We ran DFT (r2SCAN) on Mn₃N (P6₃22) and found that its mass density is 6.25 g cm⁻³, its energy above the convex hull of competing phases is 45 meV/atom, its cohesive energy per atom is 3.95 eV/atom and its DOS(E_F) is 0.46 per eV per atom.